First-principles data

amorphous WO3, OH coverage 4.1 nm⁻² (native WOx model), reaction O-[C6H11]* + Ru(EtCp)2 → O-Ru(EtCp)* + [C6H11]EtCp (Ru(EtCp)2 = bis(ethylcyclopentadienyl)ruthenium) at a full inhibitor layer of 3-hexyne (bound by hexyne + H* → C6H11*; 2.7 per nm²), less one molecule per cell,, 1.46 nm² surface unit cell, gas-phase pressure of 10 Pa
functional: transition-state theory on optB88-vdW//r²SCAN+rVV10
remark: not checked against measurements; from a constrained structure, not a true saddle; one patch of a glass that a learned potential made; with estimated vibrations
log10 of the rate constant of the reaction from the adsorbed state in s⁻¹ (250 °C): -36.3

amorphous SiO2 with 4.1 OH per nm², carrying the product of O-H* + Mo(MeCp)(CO)2(NO) → O-Mo(CO)2(NO)* + MeCpH, reaction Mo(CO)2(NO)* + H2 → MoH(CO)2(NO)* + H* (with that H on an atom that held the fragment), 1.45 nm² cell, gas at 10 Pa
functional: transition-state theory on optB88-vdW//r²SCAN+rVV10
remark: not checked against measurements; one patch of a glass that a learned potential made; the slab has a lower form; with estimated vibrations
log10 of the rate constant of the reaction from the adsorbed state in s⁻¹ (250 °C): 3.6

Ru (0001), bare, reaction [C3H4F3S]* + Ru(EtCp)2 → EtCp* + [C3H4F3S]Ru(EtCp) (Ru(EtCp)2 = bis(ethylcyclopentadienyl)ruthenium) at a full inhibitor layer of CF3C2H4SH (bound by CF3C2H4SH → C3H4SF3* + ½ H2; 5.7 per nm²), 1.57 nm² surface unit cell, gas-phase pressure of 10 Pa
functional: transition-state theory on rev-vdW-DF2//r²SCAN+rVV10
remark: not checked against measurements; an inhibitor lifts off the surface, over an unknown barrier; from a constrained structure, not a true saddle; includes a rearrangement of the surface; its electronic state is in doubt; the top may be a constrained point on the way into the layer; with estimated vibrations
log10 of the rate constant of the reaction from the adsorbed state in s⁻¹ (250 °C): -58.1

Co (0001), bare, reaction Hf(NEtMe)4 → Hf(NEtMe)3* + NEtMe* (Hf(NEtMe)4 = tetrakis(ethylmethylamido)hafnium), 1.47 nm² surface unit cell, gas-phase pressure of 10 Pa
functional: transition-state theory on rev-vdW-DF2//r²SCAN+rVV10
remark: this method missed its lab check on sticking probabilities; from a constrained structure, not a true saddle; with estimated vibrations
log10 of the rate constant of the reaction from the adsorbed state in s⁻¹ (250 °C): 12.8

bare Cu(111), reaction Hf(NMe2)4 → Hf(NMe2)3* + NMe2* (Hf(NMe2)4 = tetrakis(dimethylamido)hafnium) at a full inhibitor layer of isopropanol (bound by iPrOH → C3H7O* + ½ H2; 3.4 per nm²), less one molecule per cell,, 1.48 nm² cell, gas at 10 Pa
functional: transition-state theory on optB88-vdW//r²SCAN+rVV10
remark: not checked against measurements; an unconfirmed saddle; the inhibitors move aside, over an unknown barrier; with estimated vibrations
log10 of the rate constant of the reaction from the adsorbed state in s⁻¹ (250 °C): -4.9

adsorbate-free amorphous HfO2, reaction Mo(CO)6 → MoC6O6* (in which its C bonds to the surface's O), 1.19 nm² surface unit cell, gas-phase pressure of 10 Pa
functional: transition-state theory on HSE06-D3(BJ)//r²SCAN+rVV10
remark: r2SCAN+rVV10 missed its lab check on sticking probabilities; one patch of a glass that a learned potential made
log10 of the rate constant of the reaction from the adsorbed state in s⁻¹ (250 °C): 7.7

β-phase Si3N4(0001) covered by 6.0 OH and 6.0 NH per nm², reaction N-H* + Ru(C6H6)(chd) → N-Ru(C6H6)(chd·H)* (Ru(C6H6)(chd) = (benzene)(1,3-cyclohexadiene)ruthenium), 1.50 nm² surface unit cell, gas-phase pressure of 10 Pa
functional: transition-state theory on optB88-vdW//r²SCAN+rVV10
remark: r2SCAN+rVV10 missed its lab check on sticking probabilities; a higher saddle may lie on the way; a lower path may exist; a spin crossing wasn't calculated; other bonds change too; the saddle may be that of another motion; the slab has a lower form; with estimated vibrations
log10 of the rate constant of the reaction from the adsorbed state in s⁻¹ (250 °C): -17.1

amorphous Al2O3 with 7.2 OH/nm², reaction O-H* + WOCl4 → O-WOCl3* + HCl at a full inhibitor layer of aniline (bound by aniline + OH* → C6H6N* + H2O; 4.5 per nm²), less one molecule per cell,, 1.11 nm² surface unit cell, gas-phase pressure of 10 Pa
functional: transition-state theory on rev-vdW-DF2//r²SCAN+rVV10
remark: not checked against measurements; from a constrained structure, not a true saddle; one patch of a glass that a learned potential made; the slab has a lower form; the true top may be higher; with estimated vibrations
log10 of the rate constant of the reaction from the adsorbed state in s⁻¹ (400 °C): -2.5

bare W(110), reaction [C4H9S]* + MoO2(acac)2 → acac* + [C4H9S]MoO2(acac) (MoO2(acac)2 = bis(acetylacetonato)dioxomolybdenum) at a full inhibitor layer of butanethiol (bound by BuSH → C4H9S* + ½ H2; 6.1 per nm²), 1.48 nm² cell, gas at 10 Pa
functional: transition-state theory on rev-vdW-DF2//r²SCAN+rVV10
remark: not checked against measurements; from a constrained structure, not a true saddle; its electronic state is in doubt; with estimated vibrations
log10 of the rate constant of the reaction from the adsorbed state in s⁻¹ (250 °C): -71.4

pristine TiN(100), reaction Ru(cymene)(chd) → Ru(chd)* + cymene* (Ru(cymene)(chd) = (1,3-cyclohexadiene)(p-cymene)ruthenium) at a full inhibitor layer of acetic acid (bound by AcOH → C2H3O2* + ½ H2; 5.6 per nm²), less one molecule per cell,, 1.78 nm² surface unit cell, gas-phase pressure of 10 Pa
functional: transition-state theory on optB88-vdW//r²SCAN+rVV10
remark: not checked against measurements; from a constrained structure, not a true saddle; with estimated vibrations
log10 of the rate constant of the reaction from the adsorbed state in s⁻¹ (250 °C): -35.6

OH- and H-passivated Si(100)-(2×1) with one of each on every dimer and the OH groups lined up on a single side of the row, reaction Si-H* + MoCl5 → Si-MoCl4* + HCl, 1.18 nm² surface unit cell, gas-phase pressure of 10 Pa
functional: transition-state theory on HSE06-D3(BJ)//r²SCAN+rVV10
remark: r2SCAN+rVV10 missed its lab check on sticking probabilities; a lower path may exist; a lower, reacted state exists; includes a surface proton's move; its electronic state is in doubt; with estimated vibrations
log10 of the rate constant of the reaction from the adsorbed state in s⁻¹ (250 °C): 1.3

wz-CoO(0001) with 5.7 bridging OH nm⁻², as a model of the native oxide on cobalt, reaction MoO2Cl2 → MoO2Cl* + Cl* at a full inhibitor layer of 3-hexyne (bound by hexyne + H* → C6H11*; 2.8 per nm²), 1.40 nm² surface unit cell, gas-phase pressure of 10 Pa
functional: transition-state theory on rev-vdW-DF2//r²SCAN+rVV10
remark: not checked against measurements; from a constrained structure, not a true saddle; the top may be a constrained point on the way into the layer; this method nearly closes the oxide's gap; with estimated vibrations
log10 of the rate constant of the reaction from the adsorbed state in s⁻¹ (400 °C): 1.3